Computed values

| Compound | System | Method | Remark | C_Q(¹⁷O) [MHz] |
|---|---|---|---|---|
| amorphous mixed oxide of indium, gallium and zinc in the atomic proportions 2:1:1 | O atom (bonded to 1 In, 1 Ga and 2 Zn; 2.90 Å from the defect) at interstitial H (charge -1; as H on metal; nearest metals Zn at 1.7 Å, In at 1.9 Å, In at 2.6 Å, Zn at 2.7 Å and In at 3.0 Å) | LAK on r2SCAN geometries | such values missed their lab check; a learned potential made the glass; usually not the lowest form at this charge | 3.71 |
| amorphous mixed oxide of indium, gallium and zinc in the atomic proportions 3:1:1 | O atom (bonded to 2 In, 1 Ga and 1 Zn; 3.20 Å from the defect) at an O vacancy (charge +2; the missing O was bonded to 2 In and 2 Zn; nearest metals Zn at 2.2 Å, Zn at 2.7 Å, In at 2.9 Å, Ga at 3.1 Å and Ga at 3.1 Å) | LAK on r2SCAN geometries | such values missed their lab check; a learned potential made the glass | 2.74 |
| low-density a-InGaZnO4 (ρ = 5.24 g/cm³) | O atom (bonded to 1 In, 1 Ga and 1 Zn at 1.83 to 2.08 Å), quenched, defect-free, sample ID 1 | LAK on r2SCAN geometries | such values missed their lab check; a learned potential made the glass | 4.54 |
| indium zinc oxide (amorphous, 1 In per 3 Zn) | O atom (bonded to 4 Zn; 3.75 Å from the defect) at an O vacancy holding two H (charge +2; as one H on metal and a hydroxyl; the missing O was bonded to 1 In and 3 Zn; nearest metals Zn at 1.9 Å, Zn at 1.9 Å, In at 2.4 Å, Zn at 2.5 Å and Zn at 3.0 Å) | LAK on r2SCAN geometries | such values missed their lab check; a learned potential made the glass | 0.97 |